Calculated properties

LiInF4 [No. 60] by r2SCAN -> cell volume per atom 13.9 A^3/atom
Zr6Ge2Si9P [P-1] by r2SCAN -> cell volume per atom 17.2 A^3/atom